First-principles data

1. Ni solute at the CSL-matched Cu(111)‖Ti(0001) interface, solute at the most open Cu position (substitutional), 0.66 nm² per solute, 4:3 matched surface cells, 30° in-plane twist, -0.6% and -0.6% strain on Ti: r2SCAN (remark: not checked against measurements; an idealized interface, with no sites tried inside the Ti) segregation energy relative to a substitutional site in bulk Cu (negative = favorable segregation) -0.31 eV